Simulation summary

Q: What does RPBE on r2SCAN geometries give for W_i in TaN [P-6m2] (remark: not checked against measurements)?
A: The W defect formation energy (reference: elemental bulk W) is 13.49 eV.

Q: What does optB86b-vdW on r2SCAN geometries give for Zn_Cu in CuAl2 [I4/mcm] (remark: not checked against measurements)?
A: The dissolution energy of Zn with elemental bulk Zn and Cu as reference states is 0.54 eV.

Task: estimate the optB86b-vdW on r2SCAN geometries result for Ti_Si in CoSi2 [Fm-3m] (remark: not checked against measurements).
Answer: dissolution energy of Ti with elemental bulk Ti and Si as reference states -0.25 eV

Task: estimate the rev-vdW-DF2 on r2SCAN+rVV10 geometries result for one HCl molecule in OSG network (SiCOH) of composition Si27C18O45H54 with 1.5 silicon atoms per CH3 group (lowest-energy site in one cell, centered 2.93 Å from the nearest atom of the pristine glass, shortest contact H–O 1.85 Å) (remark: not checked against measurements; the glass is a bond-switching model).
Answer: incorporation energy relative to the isolated gas species (negative if bound) -0.41 eV

Q: What does DD-PBE0 on r2SCAN geometries give for an isolated In atom dissolved in bond-switching-generated amorphous SiO2 of standard density (in charge state +3, EF = (E_VBM + E_CBM)/2, averaged over the most favourable site per cell) (remark: not checked against measurements; the glass is a bond-switching model)?
A: The dissolution energy with respect to a free In atom is 3.11 eV.

Q: What does DD-PBE0 on r2SCAN geometries give for La interstitial in a-ZrO2 (in charge state +3, EF = (E_VBM + E_CBM)/2, averaged over the most favourable site per cell) (remark: not checked against measurements; a learned potential made the glass; this method may prefer other sites)?
A: The dissolution energy with respect to a free La atom is -10.34 eV.

Task: estimate the DFT-r2SCAN result for H_i in RhSi [Pnma] (lowest-energy site, H coordinated by 3 Rh and 3 Si, relative to gas-phase H2) (remark: not checked against measurements).
Answer: solution energy E_sol excluding zero-point energy 0.68 eV and dissolution energy including zero-point vibrational energy 0.71 eV

Task: estimate the r2SCAN on r2SCAN+rVV10 geometries result for one Ar atom in amorphous Si3N4 network (lowest-energy site in one cell, centered 2.36 Å from the nearest atom of the pristine glass, shortest contact Ar–N 2.57 Å) (remark: not checked against measurements; a learned potential made the glass).
Answer: incorporation energy relative to the isolated gas species (negative if bound) 1.73 eV

Task: estimate the DFT-r2SCAN result for Ta_Sc in Al3Sc [Pm-3m] (chemical potentials bounded by the elemental phases or spontaneous vacancy formation, competing compounds not considered) (remark: not checked against measurements).
Answer: defect formation energy of dissolved Ta, Al-rich chemical potentials, bulk Ta reference -0.90 eV and defect formation energy of dissolved Ta, Sc-rich chemical potentials, bulk Ta reference 1.06 eV

Q: What does RPBE on r2SCAN geometries give for Cu_Ti in TiAl3 [I4/mmm] (chemical potentials bounded by the elemental phases or spontaneous vacancy formation, competing compounds not considered) (remark: not checked against measurements)?
A: The defect formation energy of dissolved Cu, Ti-rich chemical potentials, bulk Cu reference is 1.86 eV and the defect formation energy of dissolved Cu, Al-rich chemical potentials, bulk Cu reference is 0.31 eV.

Q: What does r2SCAN on r2SCAN+rVV10 geometries give for one HF molecule in amorphous SiO2 network (lowest-energy site in one cell, centered 2.63 Å from the nearest atom of the pristine glass, shortest contact H–O 1.73 Å) (remark: not checked against measurements; a learned potential made the glass)?
A: The incorporation energy relative to the isolated gas species (negative if bound) is -0.34 eV.

Q: What does PBEsol on rescaled r2SCAN geometries give for one O atom captured by the Ru monovacancy in Ru2Al3 [I4/mmm] (O coordinated by 5 Al, vacancy formation energy included, O referenced to O2 gas and removed Ru to elemental Ru) (remark: not checked against measurements)?
A: The solution energy E_sol excluding zero-point energy is -1.35 eV and the heat of solution with the ZPE correction calculated in r2SCAN is -1.32 eV.